DFT results

r2SCAN+U predicts that ScTiVO4 (space group P4322) has a crystal density of 4.23 g cm⁻³.